Relaxed structures from a DFT study of a free-standing (001) film of 6 cation layers cut from antipolar orthorhombic (Pbca) HfO2; indexed on a 10.0 × 5.2 × 5.0 Å cell, at +3% biaxial strain, bare

They can include metastable forms, forms that only their symmetry keeps from distorting, and reference structures, such as a clean host or a free molecule. Many lattices were held, and may come from another functional. Learned potentials proposed many of the starting structures, and made any amorphous part.

A film (24 Hf and 48 O atoms), relaxed in r2SCAN+rVV10:
72
Lattice="5.3718 0 0 0 10.2757 0 0 0 29.2" pbc="T T F"
O 1.96 8.378 7.015
O 4.342 0.303 7.29
O 2.036 5.41 7.311
O 1.092 2.684 7.519
Hf 1.072 6.985 8.028
Hf 3.203 9.289 8.256
Hf 0.061 1.374 8.522
Hf 2.211 3.932 8.579
O 4.825 8.047 8.92
O 1.709 0.239 9.176
O 3.902 2.606 9.463
O 2.155 7.685 9.498
O 0.955 5.259 9.628
O 3.6 5.076 9.724
O 4.202 0.094 9.859
O 1.22 2.635 10.172
Hf 5.064 4.028 10.742
Hf 2.676 1.18 10.831
Hf 5.223 8.825 10.856
Hf 2.49 6.252 10.977
O 3.56 7.885 11.641
O 0.79 7.262 11.789
O 1.381 10.025 11.812
O 1.412 4.793 12.176
O 4.048 5.252 12.163
O 4.159 10.232 12.202
O 4.481 2.684 12.311
O 1.969 2.049 12.688
Hf 0.22 1.062 13.236
Hf 2.909 8.904 13.331
Hf 2.898 3.814 13.359
Hf 0.249 6.175 13.477
O 2.047 7.166 14.15
O 4.629 7.872 14.149
O 1.32 9.899 14.447
O 4.156 5.108 14.586
O 3.903 10.246 14.614
O 1.368 4.761 14.753
O 0.639 2.029 15.05
O 3.429 2.735 15.052
Hf 2.438 1.037 15.724
Hf 5.16 8.952 15.842
Hf 5.15 3.767 15.869
Hf 2.467 6.2 15.965
O 0.719 7.188 16.512
O 3.579 7.821 16.891
O 4.01 0.115 17.037
O 3.9 5.095 16.998
O 1.274 9.932 17.025
O 1.896 2.125 17.411
O 1.306 4.888 17.388
O 4.498 2.747 17.558
Hf 0.196 1.114 18.223
Hf 2.836 3.688 18.343
Hf 0.008 6.32 18.369
Hf 2.994 9.166 18.459
O 1.466 7.773 19.029
O 3.854 5.234 19.341
O 4.458 10.214 19.476
O 1.73 0.122 19.572
O 0.529 2.548 19.702
O 4.155 7.744 19.738
O 0.975 5.378 20.024
O 3.232 2.91 20.279
Hf 0.475 9.07 20.622
Hf 2.623 6.512 20.679
Hf 4.853 4.153 20.944
Hf 1.613 1.849 21.172
O 1.594 7.822 21.682
O 0.649 0.273 21.89
O 3.714 5.441 21.91
O 0.725 3.242 22.185

A film (24 Hf and 48 O atoms), relaxed in r2SCAN+rVV10:
72
Lattice="5.3718 0 0 0 10.2757 0 0 0 29.2" pbc="T T F"
O 4.642 6.733 6.991
O 1.682 4.567 7.254
O 4.725 9.666 7.263
O 3.701 2.092 7.439
Hf 3.753 8.113 8.019
Hf 0.511 5.817 8.218
Hf 4.872 0.889 8.503
Hf 2.743 3.442 8.455
O 2.131 7.068 8.936
O 4.437 4.521 9.002
O 1.183 2.218 9.366
O 4.854 7.413 9.488
O 3.609 9.834 9.56
O 0.88 10.03 9.694
O 1.488 4.741 9.884
O 3.873 2.183 10.063
Hf 2.351 0.822 10.661
Hf 5.306 3.639 10.732
Hf 2.44 6.319 10.873
Hf 5.147 8.863 10.947
O 3.867 4.947 11.539
O 0.839 7.299 11.753
O 3.454 7.856 11.794
O 4.09 0.069 12.066
O 1.349 9.92 12.148
O 1.779 2.201 12.2
O 1.377 4.957 12.361
O 4.631 2.762 12.541
Hf 2.938 3.816 13.092
Hf 0.18 1.091 13.275
Hf 2.913 9.038 13.413
Hf 0.355 6.373 13.551
O 4.134 5.193 14.194
O 4.679 8.069 14.228
O 2.031 7.392 14.282
O 3.972 0.203 14.575
O 1.394 10.077 14.624
O 3.337 2.888 14.917
O 0.688 2.213 14.97
O 1.234 5.087 15.005
Hf 5.012 3.908 15.648
Hf 2.454 1.243 15.785
Hf 5.187 9.19 15.924
Hf 2.429 6.464 16.107
O 0.735 7.518 16.657
O 3.991 5.325 16.837
O 3.587 8.079 16.998
O 4.018 0.361 17.051
O 1.277 10.212 17.133
O 1.911 2.425 17.405
O 4.527 2.981 17.447
O 1.5 5.333 17.66
Hf 0.219 1.417 18.252
Hf 2.926 3.961 18.327
Hf 0.06 6.64 18.465
Hf 3.015 9.458 18.537
O 1.492 8.097 19.136
O 3.877 5.539 19.315
O 4.486 0.249 19.504
O 1.757 0.446 19.64
O 0.512 2.867 19.713
O 4.182 8.062 19.832
O 0.928 5.758 20.196
O 3.235 3.212 20.264
Hf 2.622 6.838 20.744
Hf 0.493 9.391 20.696
Hf 4.854 4.464 20.982
Hf 1.612 2.166 21.182
O 1.664 8.188 21.76
O 0.638 0.614 21.937
O 3.684 5.714 21.944
O 0.723 3.547 22.209

A film (24 Hf and 48 O atoms), relaxed in r2SCAN+rVV10:
72
Lattice="5.3718 0 0 0 10.2757 0 0 0 29.1" pbc="T T F"
O 4.279 1.195 7.012
O 1.85 6.211 7.117
O 1.888 9.047 7.14
O 1.485 3.257 7.256
Hf 3.141 0.004 8.017
Hf 0.859 7.695 8.053
Hf 0.104 2.277 8.194
Hf 2.31 4.733 8.303
O 4.207 3.8 8.626
O 4.577 8.925 8.553
O 1.474 0.877 9.111
O 1.002 6.009 9.451
O 3.604 6.001 9.573
O 4.076 1.023 9.669
O 1.177 3.342 9.909
O 1.421 8.441 9.875
Hf 5.009 4.767 10.44
Hf 5.217 9.756 10.475
Hf 2.431 1.86 10.809
Hf 2.42 6.931 10.92
O 3.815 8.523 11.243
O 3.686 3.415 11.265
O 1.339 0.275 11.753
O 1.298 5.384 11.906
O 4.053 5.812 12.114
O 4.104 0.627 12.151
O 1.672 2.606 12.636
O 1.655 7.806 12.673
Hf 2.912 4.247 13.054
Hf 2.974 9.396 13.06
Hf 0.248 1.359 13.438
Hf 0.245 6.485 13.475
O 4.389 3.003 13.818
O 4.386 8.134 13.835
O 1.383 4.919 14.444
O 1.393 10.09 14.369
O 3.977 0.19 14.731
O 3.988 5.36 14.656
O 0.985 2.146 15.265
O 0.982 7.277 15.283
Hf 5.126 3.795 15.625
Hf 5.123 8.921 15.662
Hf 2.397 0.884 16.04
Hf 2.459 6.033 16.046
O 3.717 2.474 16.428
O 3.699 7.674 16.464
O 1.268 9.653 16.949
O 1.318 4.468 16.986
O 4.073 4.895 17.194
O 4.032 10.005 17.348
O 1.685 6.865 17.835
O 1.556 1.757 17.857
Hf 2.951 3.349 18.18
Hf 2.94 8.42 18.291
Hf 0.154 0.524 18.625
Hf 0.363 5.513 18.66
O 3.95 1.838 19.226
O 4.194 6.937 19.191
O 1.295 9.257 19.431
O 1.767 4.279 19.527
O 4.369 4.271 19.649
O 3.896 9.402 19.989
O 0.794 1.355 20.547
O 1.164 6.48 20.474
Hf 3.061 5.546 20.797
Hf 5.267 8.003 20.906
Hf 4.512 2.584 21.047
Hf 2.23 0 21.083
O 3.886 7.022 21.844
O 3.482 1.233 21.96
O 3.52 4.068 21.983
O 1.092 9.084 22.088
